{"formula": "O vacancy with added Se near the amorphous SiO2/amorphous InGaZnO4 interface", "case": "0.8 Å from interface 1 on the amorphous InGaZnO4 side", "xc": "hybrid DFT (HSE06)", "remark": "one site in one model; shallow levels aren't counted; includes a wider rearrangement of the stack; a more oxidized form may be more stable", "stable charge state at the a-InGaZnO4 VBM [e]": 4, "equilibrium defect charge in the n-type limit, E_F = E_C of amorphous InGaZnO4 [e]": 0.00}
{"formula": "interstitial O near the interface of amorphous HfO2 on amorphous InGaZnO4", "case": "0.7 Å into the amorphous InGaZnO4 from interface 2, bonded to 1 Hf + 1 In + 1 O at charge +1, bonded to 2 Hf + 1 In at charge -2", "xc": "TASK", "remark": "one site in one model; shallow levels aren't counted; the defect moves or rebonds away from this site", "stable charge state at the a-InGaZnO4 VBM [e]": 1, "equilibrium defect charge in the n-type limit, E_F = E_C of amorphous InGaZnO4 [e]": -2}
{"formula": "C replacing O, plus added H, near the interface of an amorphous Al2O3 layer on amorphous InGaZnO4", "case": "1.2 Å from interface 1 on the amorphous InGaZnO4 side", "xc": "HISS", "remark": "one site in one model; shallow levels aren't counted; the passivant doesn't stay bonded at the defect; includes a wider rearrangement of the stack; its depth differs with its charge", "stable charge state at the a-InGaZnO4 VBM [e]": 7, "equilibrium defect charge in the n-type limit, E_F = E_C of amorphous InGaZnO4 [e]": 5}